First-principles data

Cl1 I1 O4 Sb2 Sn2 (Amm2)
functional: PBEsol
remark: doubtful: it relaxed to a cell whose proportions differ from the given one's by over 8%
low-frequency dielectric constant: 59

Al1 Cu2 Ga1 O4 (P6̄m2), 2 + 2 superlattice
functional: PBEsol
low-frequency dielectric constant: 10

Al1 Be4 Ir1 (F4̄3m)
functional: PBEsol
remark: doubtful
low-frequency dielectric constant: 30

K2BrCl (P4/nmm), 2 + 2 superlattice
functional: PBEsol
low-frequency dielectric constant: 6